Lu2ZnO4 in C2/m was studied in r2SCAN, where its electrons per atom (filled shells, Lu 5d) equals 1.2, its band centre from the valence band top (filled shells, Lu 5d) equals -2.85 eV, its electrons per atom (filled shells, Lu 4f) equals 14, its band centre from the valence band top (filled shells, Lu 4f) equals -1.74 eV, its electrons per atom (filled shells, Zn 3d) equals 9.9 and its band centre from the valence band top (filled shells, Zn 3d) equals -5.19 eV.

tetragonal Ge₅AsTe₄ in #139 was studied in r2SCAN+rVV10, where its electrons per atom (filled shells, Ge 4s) equals 1.8, its band centre from the Fermi level (filled shells, Ge 4s) equals -7.52 eV, its electrons per atom (filled shells, Ge 4p) equals 2.2, its electrons per atom (filled shells, As 4s) equals 1.7, its band centre from the Fermi level (filled shells, As 4s) equals -10.45 eV and its electrons per atom (filled shells, As 4p) equals 3.4.

Within r2SCAN, orthorhombic Mn₅Rh₆As in #71 is found to have an electrons per atom (filled shells, Mn 3d) of 5.5, a band centre from the Fermi level (filled shells, Mn 3d) of -2.61 eV, an electrons per atom (filled shells, Rh 4d) of 8.4, a band centre from the Fermi level (filled shells, Rh 4d) of -2.60 eV, an electrons per atom (filled shells, As 4s) of 1.6 and a band centre from the Fermi level (filled shells, As 4s) of -12.41 eV.

orthorhombic TaVNi in #38 was studied in r2SCAN, where its electrons per atom (filled shells, Ta 5d) equals 4.1, its band centre from the Fermi level (filled shells, Ta 5d) equals -2.21 eV, its electrons per atom (filled shells, V 3d) equals 4.0, its band centre from the Fermi level (filled shells, V 3d) equals -1.86 eV, its electrons per atom (filled shells, Ni 3d) equals 8.7 and its band centre from the Fermi level (filled shells, Ni 3d) equals -2.60 eV.